Crystal; Space group; Functional; Remark; Result
As2 Ca4 S1; #122; r2SCAN; signs depend on the cell's orientation; "piezoelectric coefficient d14 8.3 pC/N; piezoelectric coefficient d36 24.5 pC/N"
Ag1 Ga1 S1 Te1; #9; r2SCAN+rVV10 and r2SCAN; signs depend on the cell's orientation; "piezoelectric coefficient d31 1.6 pC/N; piezoelectric coefficient d32 -1.7 pC/N; piezoelectric coefficient d33 0.8 pC/N; piezoelectric coefficient d35 5.0 pC/N"
Ba1 Dy1 Fe4 O7; #1; r2SCAN+U and HSE06; signs depend on the cell's orientation; "piezoelectric coefficient d11 -9.3 pC/N; piezoelectric coefficient d12 0.6 pC/N; piezoelectric coefficient d13 9.0 pC/N; piezoelectric coefficient d14 -17.3 pC/N; piezoelectric coefficient d15 13.4 pC/N; piezoelectric coefficient d16 -4.7 pC/N"
Cr2 O6 V1 Zn1; #1; r2SCAN+U and HSE06; signs depend on the cell's orientation; "piezoelectric coefficient d31 -1.8 pC/N; piezoelectric coefficient d32 -2.9 pC/N; piezoelectric coefficient d33 1.3 pC/N; piezoelectric coefficient d34 2.2 pC/N; piezoelectric coefficient d35 -4.4 pC/N; piezoelectric coefficient d36 -1.8 pC/N"
Na4Al3Ge3O12Br sodalite; -; r2SCAN; signs depend on the cell's orientation; piezoelectric coefficient d14 7.3 pC/N
Mn1 S2 Se2 Ti1 V1; #8; r2SCAN and PBEsol+U; signs depend on the cell's orientation; "piezoelectric coefficient d11 4.2 pC/N; piezoelectric coefficient d12 -0.7 pC/N; piezoelectric coefficient d13 -6.1 pC/N; piezoelectric coefficient d15 -4.5 pC/N; piezoelectric coefficient d24 -3.3 pC/N; piezoelectric coefficient d26 0.7 pC/N"
Fe1 Ga1 Ru1 Ta1; #216; r2SCAN; signs depend on the cell's orientation; piezoelectric coefficient d14 -2.2 pC/N
Y3CuSiSe7; P63; r2SCAN; signs depend on the cell's orientation; "piezoelectric coefficient d14 -2.3 pC/N; piezoelectric coefficient d15 -9.7 pC/N; piezoelectric coefficient d31 -17.9 pC/N; piezoelectric coefficient d33 48.7 pC/N"
stibiocolumbite (NbSbO4); -; r2SCAN; signs depend on the cell's orientation; "piezoelectric coefficient d15 9.2 pC/N; piezoelectric coefficient d24 -46.9 pC/N; piezoelectric coefficient d31 -1.1 pC/N; piezoelectric coefficient d32 -89.7 pC/N; piezoelectric coefficient d33 38.9 pC/N"
Cd3 Mg2 Se5; #119; r2SCAN+rVV10 and r2SCAN; signs depend on the cell's orientation; "piezoelectric coefficient d15 -9.8 pC/N; piezoelectric coefficient d31 -5.4 pC/N"
LiHgPO4; P-421m; r2SCAN; signs depend on the cell's orientation; "piezoelectric coefficient d14 -6.6 pC/N; piezoelectric coefficient d36 -2.2 pC/N"
CaZnSiO4·H2O; Cc; r2SCAN; signs depend on the cell's orientation; "piezoelectric coefficient d31 0.7 pC/N; piezoelectric coefficient d32 -2.6 pC/N; piezoelectric coefficient d33 2.7 pC/N; piezoelectric coefficient d35 -1.0 pC/N"
Mn1 S2 Zn1; #156; r2SCAN and HSE06; signs depend on the cell's orientation; "piezoelectric coefficient d15 5.8 pC/N; piezoelectric coefficient d22 -1.0 pC/N; piezoelectric coefficient d31 1.7 pC/N; piezoelectric coefficient d33 -2.8 pC/N"
Eu3 Ga1 O6; #36; r2SCAN and HSE06; signs depend on the cell's orientation; "piezoelectric coefficient d15 1.0 pC/N; piezoelectric coefficient d24 3.2 pC/N; piezoelectric coefficient d31 -0.8 pC/N; piezoelectric coefficient d32 -1.2 pC/N; piezoelectric coefficient d33 0.9 pC/N"
Ca4Al3CrSiBO14; P1; r2SCAN+U and HSE06; signs depend on the cell's orientation; "piezoelectric coefficient d31 -2.1 pC/N; piezoelectric coefficient d32 2.8 pC/N; piezoelectric coefficient d33 -2.0 pC/N; piezoelectric coefficient d34 1.5 pC/N; piezoelectric coefficient d35 -6.2 pC/N; piezoelectric coefficient d36 8.0 pC/N"
LiFeP2O7 (lithium iron(III) pyrophosphate); #4; r2SCAN+U and HSE06; signs depend on the cell's orientation; "piezoelectric coefficient d14 3.0 pC/N; piezoelectric coefficient d16 3.2 pC/N; piezoelectric coefficient d21 2.2 pC/N; piezoelectric coefficient d22 0.4 pC/N; piezoelectric coefficient d23 1.1 pC/N; piezoelectric coefficient d25 2.1 pC/N"
Mn1 S14 Si2 Y6; #143; r2SCAN and PBEsol+U; signs depend on the cell's orientation; "piezoelectric coefficient d11 0.0 pC/N; piezoelectric coefficient d14 1.0 pC/N; piezoelectric coefficient d15 5.3 pC/N; piezoelectric coefficient d22 0.1 pC/N; piezoelectric coefficient d31 19.7 pC/N; piezoelectric coefficient d33 -48.9 pC/N"
Nb1 O5 Se1; #1; r2SCAN+rVV10 and r2SCAN; signs depend on the cell's orientation; "piezoelectric coefficient d21 1.8 pC/N; piezoelectric coefficient d22 9.3 pC/N; piezoelectric coefficient d23 1.6 pC/N; piezoelectric coefficient d24 -5.1 pC/N; piezoelectric coefficient d25 4.5 pC/N; piezoelectric coefficient d26 11.1 pC/N"
Ba2 F1 Nb1 O9 P2; #4; r2SCAN; signs depend on the cell's orientation; "piezoelectric coefficient d34 0.8 pC/N; piezoelectric coefficient d36 0.8 pC/N"
AgCu3In4Te8; P1; r2SCAN+rVV10 and r2SCAN; signs depend on the cell's orientation; "piezoelectric coefficient d31 -0.1 pC/N; piezoelectric coefficient d32 0.0 pC/N; piezoelectric coefficient d33 0.1 pC/N; piezoelectric coefficient d34 -0.1 pC/N; piezoelectric coefficient d35 -1.3 pC/N; piezoelectric coefficient d36 -0.4 pC/N"
Ba2 Hf1 Mg1 S5; #36; r2SCAN+rVV10 and r2SCAN; signs depend on the cell's orientation; "piezoelectric coefficient d15 5.1 pC/N; piezoelectric coefficient d24 1.9 pC/N; piezoelectric coefficient d31 -4.1 pC/N; piezoelectric coefficient d32 -1.7 pC/N; piezoelectric coefficient d33 11.2 pC/N"
Bi1 Ca1 La1 O6 Sr1; #7; r2SCAN; signs depend on the cell's orientation; "piezoelectric coefficient d31 0.4 pC/N; piezoelectric coefficient d32 -1.3 pC/N; piezoelectric coefficient d33 -0.2 pC/N; piezoelectric coefficient d35 3.3 pC/N"
ZnO (zinc oxide); #156; r2SCAN; signs depend on the cell's orientation; "piezoelectric coefficient d15 -13.7 pC/N; piezoelectric coefficient d22 0.0 pC/N; piezoelectric coefficient d31 -5.0 pC/N; piezoelectric coefficient d33 10.0 pC/N"
ZrV2O6; Cm; r2SCAN+U and HSE06; signs depend on the cell's orientation; "piezoelectric coefficient d11 -3.3 pC/N; piezoelectric coefficient d12 2.1 pC/N; piezoelectric coefficient d13 3.7 pC/N; piezoelectric coefficient d15 11.3 pC/N; piezoelectric coefficient d24 11.9 pC/N; piezoelectric coefficient d26 8.4 pC/N"